First-principles data

When an In atom (bonded to 5 O at 2.06 to 2.25 Å) in low-density a-InGaZnO4 (ρ = 5.53 g/cm³) (quenched structure 1, no defects) is calculated with LAK on r²SCAN geometries (remark: such values missed their lab check, which had only other elements; a learned potential made the glass), the quadrupole coupling C_Q of ¹¹⁵In is 272 MHz. When an In atom (neighbours O at 2.11, 2.14, 2.15, 2.19 and 2.23 Å; nearest metal Zn at 3.05 Å; 1.65 Å from the defect) at an O vacancy (charge +2; the missing O was bonded to 2 In and 2 Zn; nearest metals In at 1.6 Å, Zn at 2.8 Å, In at 2.8 Å, Zn at 3.2 Å and Zn at 3.2 Å) in amorphous In-Zn mixed oxide with a molar In-to-Zn ratio of 1:3 is calculated with LAK on r²SCAN geometries (remark: such values missed their lab check, which had only other elements; a learned potential made the glass; includes a lasting rearrangement of the glass), the quadrupole coupling C_Q of ¹¹⁵In is 236 MHz and the field-gradient asymmetry η is 0.59. When an In atom (bonded to 5 O and 1 H; to 5 O without the defect; 1.92 Å from the defect) at interstitial H (charge -1; as H on metal; nearest metals In at 1.9 Å, In at 1.9 Å, Zn at 3.0 Å, Ga at 3.3 Å and In at 3.4 Å) in a-In–Ga–Zn–O with cation ratio In:Ga:Zn = 2:2:1 is calculated with DFT (r2SCAN) (remark: such values missed their lab check, which had only other elements; a learned potential made the glass; usually not the lowest form at this charge; the sign means little, as η is near 1), the quadrupole coupling C_Q of ¹¹⁵In is -174 MHz and the field-gradient asymmetry η is 0.91. We ran DFT (r2SCAN) on an In atom (bonded to 5 O; 2.92 Å from the defect) at interstitial H (charge +1; as a hydroxyl; nearest metals Zn at 2.2 Å, Zn at 2.3 Å, In at 2.4 Å, Zn at 2.8 Å and In at 2.9 Å) in amorphous In-Zn mixed oxide with a molar In-to-Zn ratio of 1:1 (remark: such values missed their lab check, which had only other elements; a learned potential made the glass) and found that its quadrupole coupling C_Q of ¹¹⁵In is 99 MHz and its field-gradient asymmetry η is 0.89. When an In atom (bonded to 6 O at 2.07 to 2.29 Å) in a-In–Ga–Zn–O with cation ratio In:Ga:Zn = 3:1:1 (quenched structure 1, no defects) is calculated with LAK on r²SCAN geometries (remark: such values missed their lab check, which had only other elements; a learned potential made the glass), the quadrupole coupling C_Q of ¹¹⁵In is 137 MHz. We ran DFT (r2SCAN) on an In atom (bonded to 5 O; 3.34 Å from the defect) at interstitial H (charge -1; as a hydroxyl; nearest metals In at 2.7 Å, In at 2.7 Å, Ga at 2.9 Å, In at 3.0 Å and In at 3.0 Å) in amorphous In-Ga mixed oxide with a molar In-to-Ga ratio of 1:1 (remark: such values missed their lab check, which had only other elements; a learned potential made the glass; metals trap two of the electrons, and in HSE06 such forms are almost never as stable as charge +1) and found that its quadrupole coupling C_Q of ¹¹⁵In is 137 MHz and its field-gradient asymmetry η is 0.56. When an In atom (neighbours O at 2.15, 2.15, 2.21 and 2.28 Å; H at 1.75 Å; nearest metal Zn at 2.87 Å; 1.75 Å from the defect) at interstitial H (charge -1; as H on metal; nearest metals In at 1.8 Å, In at 2.5 Å, In at 2.9 Å, In at 3.2 Å and Zn at 3.3 Å) in a-In–Ga–Zn–O with cation ratio In:Ga:Zn = 2:1:3 is calculated with DFT (r2SCAN) (remark: such values missed their lab check, which had only other elements; a learned potential made the glass; usually not the lowest form at this charge), the quadrupole coupling C_Q of ¹¹⁵In is -384 MHz and the field-gradient asymmetry η is 0.24. We ran HSE06 on r²SCAN geometries on an In atom (bonded to 5 O; 2.90 Å from the defect) at an O vacancy holding one H (charge -1; as H on metal; the missing O was bonded to 1 In and 2 Ga; nearest metals Ga at 1.9 Å, In at 2.5 Å, Ga at 2.7 Å, In at 3.0 Å and In at 3.6 Å) in a-In–Ga–Zn–O with cation ratio In:Ga:Zn = 1:2:1 (remark: such values missed their lab check, which had only other elements; a learned potential made the glass; metals trap two of the electrons, and in HSE06 such forms are almost never as stable as charge +1; includes a lasting rearrangement of the glass; the sign means little, as η is near 1) and found that its quadrupole coupling C_Q of ¹¹⁵In is -159 MHz. When an In atom (bonded to 6 O; 3.76 Å from the defect) at interstitial H (charge -1; as H on metal; nearest metals In at 1.8 Å, In at 1.9 Å, In at 2.8 Å, In at 2.9 Å and In at 3.5 Å) in amorphous In2O3 is calculated with LAK on r²SCAN geometries (remark: such values missed their lab check, which had only other elements; a learned potential made the glass; usually not the lowest form at this charge), the quadrupole coupling C_Q of ¹¹⁵In is 196 MHz. We ran HSE06 on r²SCAN geometries on an In atom (bonded to 5 O; 3.89 Å from the defect) at an O vacancy (charge +2; the missing O was bonded to 1 In, 1 Ga and 2 Zn; nearest metals Zn at 1.9 Å, Ga at 2.0 Å, In at 2.0 Å, Zn at 2.7 Å and Zn at 3.7 Å) in a-In–Ga–Zn–O with cation ratio In:Ga:Zn = 2:1:1 (remark: such values missed their lab check, which had only other elements; a learned potential made the glass; includes a lasting rearrangement of the glass) and found that its quadrupole coupling C_Q of ¹¹⁵In is -285 MHz. We ran DFT (r2SCAN) on an In atom (bonded to 5 O; to 6 O without the defect; 2.58 Å from the defect) at interstitial H (charge +1; as a hydroxyl; nearest metals Ga at 2.3 Å, Zn at 2.5 Å, In at 2.6 Å, In at 2.9 Å and Ga at 2.9 Å) in a-In–Ga–Zn–O with cation ratio In:Ga:Zn = 1:3:6 (remark: such values missed their lab check, which had only other elements; a learned potential made the glass) and found that its quadrupole coupling C_Q of ¹¹⁵In is 201 MHz and its field-gradient asymmetry η is 0.40. We ran DFT (r2SCAN) on an In atom (bonded to 6 O; to 5 O without the defect; 2.89 Å from the defect) at an O vacancy (charge +2; the missing O was bonded to 3 In; nearest metals In at 2.2 Å, In at 2.9 Å, In at 3.0 Å, Zn at 3.1 Å and Ga at 3.6 Å) in a-In–Ga–Zn–O with cation ratio In:Ga:Zn = 2:1:2 (remark: such values missed their lab check, which had only other elements; a learned potential made the glass) and found that its quadrupole coupling C_Q of ¹¹⁵In is -351 MHz and its field-gradient asymmetry η is 0.75. We ran HSE06 on r²SCAN geometries on an In atom (bonded to 6 O at 2.14 to 2.33 Å) in a-In–Ga–Zn–O with cation ratio In:Ga:Zn = 5:1:6 (quenched structure 2, no defects) (remark: such values missed their lab check, which had only other elements; a learned potential made the glass; the sign means little, as η is near 1) and found that its quadrupole coupling C_Q of ¹¹⁵In is -169 MHz. When an In atom (bonded to 6 O; 3.72 Å from the defect) at an O vacancy (charge +2; the missing O was bonded to 3 In and 1 Zn; nearest metals In at 2.3 Å, In at 2.4 Å, In at 2.4 Å, Zn at 2.7 Å and Ga at 3.6 Å) in a-In–Ga–Zn–O with cation ratio In:Ga:Zn = 4:1:1 is calculated with LAK on r²SCAN geometries (remark: such values missed their lab check, which had only other elements; a learned potential made the glass; includes a lasting rearrangement of the glass), the quadrupole coupling C_Q of ¹¹⁵In is 214 MHz. When an In atom (bonded to 6 O; 3.68 Å from the defect) at interstitial H (charge -1; as a hydroxyl; nearest metals Ga at 2.4 Å, Ga at 2.4 Å, Ga at 2.5 Å, In at 2.7 Å and In at 2.9 Å) in a-In–Ga–Zn–O with cation ratio In:Ga:Zn = 1:4:1 is calculated with DFT (r2SCAN) (remark: such values missed their lab check, which had only other elements; a learned potential made the glass; metals trap two of the electrons, and in HSE06 such forms are almost never as stable as charge +1; includes a lasting rearrangement of the glass), the quadrupole coupling C_Q of ¹¹⁵In is -82 MHz and the field-gradient asymmetry η is 0.38. When an In atom (neighbours O at 2.04, 2.11, 2.18 and 2.28 Å; H at 1.84 Å; nearest metal Zn at 3.28 Å; 1.84 Å from the defect) at an O vacancy holding one H (charge +1; as H on metal; the missing O was bonded to 2 In, 1 Ga and 1 Zn; nearest metals In at 2.0 Å, In at 2.2 Å, Zn at 2.5 Å, Ga at 2.8 Å and Zn at 3.6 Å) in amorphous In-Ga-Zn oxide (In:Ga:Zn = 5:1:3) is calculated with LAK on r²SCAN geometries (remark: such values missed their lab check, which had only other elements; a learned potential made the glass; the structure isn't a minimum in HSE06), the quadrupole coupling C_Q of ¹¹⁵In is -202 MHz and the field-gradient asymmetry η is 0.48. We ran DFT (r2SCAN) on an In atom (bonded to 6 O; 2.81 Å from the defect) at interstitial H (charge -1; as a hydroxyl; nearest metals In at 2.7 Å, In at 2.8 Å, In at 2.8 Å, In at 2.8 Å and In at 2.9 Å) in amorphous In-Zn mixed oxide with a molar In-to-Zn ratio of 5:1 (remark: such values missed their lab check, which had only other elements; a learned potential made the glass; metals trap two of the electrons, and in HSE06 such forms are almost never as stable as charge +1; includes a lasting rearrangement of the glass) and found that its quadrupole coupling C_Q of ¹¹⁵In is 137 MHz and its field-gradient asymmetry η is 0.15. When an In atom (bonded to 6 O; 3.51 Å from the defect) at interstitial H (charge +1; as a hydroxyl; nearest metals Zn at 2.3 Å, Zn at 2.4 Å, Zn at 2.4 Å, In at 2.5 Å and Ga at 3.0 Å) in a-In–Ga–Zn–O with cation ratio In:Ga:Zn = 4:2:3 is calculated with LAK on r²SCAN geometries (remark: such values missed their lab check, which had only other elements; a learned potential made the glass), the quadrupole coupling C_Q of ¹¹⁵In is 290 MHz. We ran LAK on r²SCAN geometries on an In atom (bonded to 6 O; to 5 O without the defect; 2.84 Å from the defect) at interstitial H (charge +1; as a hydroxyl; nearest metals In at 2.7 Å, In at 2.8 Å, In at 2.8 Å, Ga at 3.0 Å and In at 3.2 Å) in amorphous In-Ga oxide (In:Ga = 3:1) (remark: such values missed their lab check, which had only other elements; a learned potential made the glass; includes a lasting rearrangement of the glass) and found that its quadrupole coupling C_Q of ¹¹⁵In is 192 MHz. When an In atom (bonded to 5 O; 3.84 Å from the defect) at an O vacancy holding one H (charge +1; as H on metal; the missing O was bonded to 1 In and 3 Zn; nearest metals Zn at 1.9 Å, Zn at 2.0 Å, In at 2.4 Å, Zn at 2.8 Å and Zn at 3.1 Å) in amorphous In-Zn mixed oxide with a molar In-to-Zn ratio of 1:5 is calculated with DFT (r2SCAN) (remark: such values missed their lab check, which had only other elements; a learned potential made the glass), the quadrupole coupling C_Q of ¹¹⁵In is 242 MHz and the field-gradient asymmetry η is 0.59. When an In atom (bonded to 5 O; 3.00 Å from the defect) at interstitial H (charge -1; as a hydroxyl; nearest metals Ga at 2.5 Å, Zn at 2.5 Å, Ga at 2.6 Å, In at 3.0 Å and Zn at 3.4 Å) in amorphous In-Ga-Zn oxide (In:Ga:Zn = 1:3:2) is calculated with HSE06 on r²SCAN geometries (remark: such values missed their lab check, which had only other elements; a learned potential made the glass; metals trap two of the electrons, and in HSE06 such forms are almost never as stable as charge +1; the sign means little, as η is near 1), the quadrupole coupling C_Q of ¹¹⁵In is -227 MHz. When an In atom (bonded to 5 O; 2.99 Å from the defect) at interstitial H (charge -1; as H on metal; nearest metals In at 1.9 Å, In at 1.9 Å, In at 2.8 Å, In at 3.0 Å and In at 3.3 Å) in amorphous In-Ga mixed oxide with a molar In-to-Ga ratio of 2:1 is calculated with DFT (r2SCAN) (remark: such values missed their lab check, which had only other elements; a learned potential made the glass; usually not the lowest form at this charge; includes a lasting rearrangement of the glass), the quadrupole coupling C_Q of ¹¹⁵In is -129 MHz and the field-gradient asymmetry η is 0.29. When an In atom (bonded to 6 O; 3.54 Å from the defect) at an O vacancy holding one H (charge -1; as H on metal; the missing O was bonded to 4 In; nearest metals In at 2.2 Å, In at 2.2 Å, In at 2.2 Å, In at 2.3 Å and In at 3.6 Å) in amorphous In-Ga-Zn oxide (In:Ga:Zn = 10:1:1) is calculated with HSE06 on r²SCAN geometries (remark: such values missed their lab check, which had only other elements; a learned potential made the glass; it may ionize in a larger cell; metals trap two of the electrons, and in HSE06 such forms are almost never as stable as charge +1), the quadrupole coupling C_Q of ¹¹⁵In is -236 MHz. When an In atom (bonded to 6 O; to 5 O without the defect; 3.90 Å from the defect) at an O vacancy (charge +2; the missing O was bonded to 4 In; nearest metals In at 2.0 Å, In at 2.1 Å, In at 2.3 Å, In at 2.6 Å and In at 3.4 Å) in amorphous In-Zn mixed oxide with a molar In-to-Zn ratio of 2:1 is calculated with LAK on r²SCAN geometries (remark: such values missed their lab check, which had only other elements; a learned potential made the glass), the quadrupole coupling C_Q of ¹¹⁵In is 334 MHz.